First-principles data

Lu4N2O3 [C2/m] | DFT-r2SCAN | mean bond length at the Lu site for 3-fold coordination: 2.192 Å